Task: estimate the MACE-MPA-0 (machine-learned potential) result for tetragonal Th2NBiO (space group I-4m2).
Answer: enthalpy of formation -2.20 eV/atom

Q: What does TM give for tetragonal BaPdCuSb2 (space group P4/nmm) (remark: doubtful: it includes the strain energy of another functional's geometry)?
A: The enthalpy of formation is -0.67 eV/atom.